When cubic BiSn [Fm-3m] (under uniaxial strain of -1% in the [110] direction) is calculated with RPBE (remark: doubtful: the k-mesh, or the interpolation on it, may be too coarse), the density of states within about 0.2 eV of the Fermi level is 0.635 states/eV per atom and the mean Fermi velocity is 12.39 10⁵ m/s.
We ran r2SCAN on orthorhombic Sc2AlN3 [Immm] (+3% biaxial (001) strain at constant perpendicular cell length) and found that its lowest optical phonon at the zone centre (negative if imaginary) is -189.0 cm⁻¹.
When WReSe4 [P-6m2] is calculated with LDA, the volume is 20 Å³/atom.
We ran MACE-MPA-0 (machine-learned potential) on rhombohedral Ga6O [R-3m] and found that its lowest optical phonon at the zone centre (negative if imaginary) is 63.57 cm⁻¹.
When SrHF [F-43m] (+1.5% biaxial strain in the (001) plane, other dimensions held) is calculated with PET-OMAD-S+D3(BJ) (machine-learned potential), the energy relative to the unstrained cell is 2.739 meV/atom and the mean in-plane stress, positive in tension is 1.812 GPa.
We ran PBEsol on rhombohedral potassium lutetium sulfide [R-3m] (+3% biaxial (10-10) strain at constant perpendicular cell length) and found that its energy relative to the unstrained cell is 14.72 meV/atom and its mean in-plane stress, positive in tension is 3.053 GPa.
When CuAuSn8 [C222] is calculated with PBE, the formation energy is 0.0 eV/atom.
We ran PBEsol on Na2PbO2 [P212121] and found that its electron effective mass is 0.98 m_e.
We ran PBEsol on tetragonal RuNbN2 [P4/mmm] and found that its density of states within about 0.2 eV of the Fermi level is 0.553 states/eV per atom and its mean Fermi velocity is 3.939 10⁵ m/s.
We ran GFN1-xTB (tight binding) on a 2D form of carbon (biaxial strain ε∥ = +4.8%) and found that its energy relative to the unstrained cell is 158.3 meV/atom and its mean in-plane stress, positive in tension is 18.04 N/m.
We ran r2SCAN on tetragonal AgCuAl2 [P4mm] (lattice parameters set to AgCuIn2 values) and found that its density of states within about 0.2 eV of the Fermi level is 0.399 states/eV per atom.
We ran PBEsol on w-boron nitride [P6_3mc] and found that its lattice constant a is 2.542 Å, its lattice constant c is 4.205 Å, its density is 3.501 g/cm³, its mean distance to the nearest neighbour is 1.560 Å and its shortest distance from B to another atom is 1.560 Å. Experimentally, it has a = 2.55, c = 4.215 Å (wurtzite (B4), X-ray powder diffraction) and a density of 3.48 g/cm³ (wurtzite, 300 K).
We ran PBEsol on tetragonal Ba2LaAg3O6 [P4/mmm] (+1.5% equibiaxial strain in (110)) and found that its calculated band gap is 0.0 eV.
We ran PET-MAD-S 1.6 (machine-learned potential) on monoclinic Sc2InYN4 [P2/m] and found that its formation energy is -1.6 eV/atom.
We ran PBEsol on rhombohedral ordered Sn0.25Ge0.625Si0.125 [R3m] and found that its volume is 25 Å³/atom.
We ran PBE+D3(BJ) on CdGeO2I2 [Pmm2] and found that its volume is 22 Å³/atom.
We ran PBEsol on IrCo2 [P-3m1] (remark: not the ground state) and found that its elastic constant C12 is 189.4 GPa, its elastic constant C13 is 126.1 GPa, its elastic constant C33 is 463.2 GPa, its elastic constant C44 is 119.7 GPa, its largest spin moment on one atom is 1.620 μB and its Poisson's ratio (Hill average) is 0.269.
We ran HSE06 on orthorhombic BiNbTe4 [Imma] (+1% equibiaxial strain in (010)) and found that its calculated smallest direct gap is 0.294 eV.
We ran LDA on V3GeN [Cmcm] (at 5 GPa) and found that its calculated band gap is 0.0 eV.
We ran LDA on rhombohedral ordered Mg0.4Zn0.6S0.8Se0.2 [R3m] and found that its electron effective mass is 0.16 m_e.
We ran MACE-MPA-0+D3(BJ) (machine-learned potential) on tetragonal ordered Mg0.5Zn0.5SnO2 [P4/nmm] and found that its volume is 15 Å³/atom.
When trigonal MgCd2Te3 [P3m1] (+1% equibiaxial strain in (0001)) is calculated with PET-OMat-S+D3(BJ) (machine-learned potential), the energy relative to the unstrained cell is 1.314 meV/atom and the mean in-plane stress, positive in tension is 0.617 GPa.
We ran HSE06@PBE on orthorhombic AlB2N3 [Cmc2_1] (external pressure of 12 GPa) and found that its calculated smallest direct gap is 6.106 eV.
When orthorhombic InPtZn [Imma] (under uniaxial strain of +2.4% in the [001] direction) is calculated with PBEsol, the longest distance from Pt to its first shell of neighbours is 3.044 Å and the mean transverse strain is -1.101 %.
When tetragonal ordered Ba0.5Sr0.5TiO3 [P4/mmm] is calculated with HSE03, the calculated band gap is 3.0 eV. Measurements on Ba0.5Sr0.5TiO3 (alloy, Pm-3m) find an optical gap of 3.05 eV (film, spin-coated at 5500 rpm on Si(100), annealed 850 C, reflectance Tauc plot).
We ran PBEsol+D3 on trigonal KAlGeO4 [P31c] (lattice parameters set to KAlSiO4 values) and found that its calculated band gap is 4.0 eV.
We ran PBEsol on Cs2PtBr3F3 [Fmm2] (remark: doubtful) and found that its electron effective mass is 0.80 m_e.
We ran r2SCAN on rhombohedral ordered CoGe0.25Si0.75 [R3] (external pressure of 4.5 GPa) and found that its volume is 11 Å³/atom.
We ran PET-OMat-S+D3(BJ) (machine-learned potential) on orthorhombic Na5LiS6 [Amm2] (external pressure of 0.5 GPa) (remark: without LO-TO splitting) and found that its highest zone-center phonon is 457 cm-1.
We ran LDA on hexagonal MnNBr [P-6m2] (external pressure of 4 GPa) (remark: not the ground state) and found that its largest spin moment on one atom is 4.637 μB.
When monoclinic ordered Mg0.375Cd0.5Hg0.125Se [Pm] is calculated with LDA, the hole mass (harmonic mean over directions) is 0.253 m_e.
We ran PBE on Mn2SeTe [P-6m2] (-0.8% biaxial strain in the (0001) plane) and found that its strain normal to the (0001) plane is 0.620 %.